compound & space group & case & theory & remark & formation enthalpy [eV atom⁻¹] \\
\hline
V2MoO6 & P21/c & - & PBE+U & - & -2.34 \\
Li2SrTaNbS7 & Cmmm & - & PBE & - & -1.22 \\
SnGeS2 & R-3m & - & PBE & - & -0.31 \\
GeSi3O8 & C2 & - & PBEsol & - & -2.57 \\
HfVMo2N4 & Pmm2 & - & rSCAN & doubtful: it includes the strain energy of another functional's geometry & -0.95 \\
Pb2TiSnO6 & Pmm2 & - & PBE & - & -1.85 \\
Pb2ZrTiO6 & P4/mmm & started as P4/mmm & PBE & - & -2.37 \\
LaLuO3 & P3m1 & - & MACE-MPA-0+D3(BJ) (machine-learned potential) & - & -3.71 \\
LuCo3Ag2 & P6/mmm & - & PBE & doubtful: it includes the strain energy of another functional's geometry & 0.13 \\
Nd2Ni3Ge2 & Pmma & - & PBE & - & -0.60 \\
RbCuAlN2 & P-4m2 & - & PBEsol & - & -0.17 \\
Cs3Bi & Fm-3m & - & AM05 & doubtful: it includes the strain energy of another functional's geometry & -0.30 \\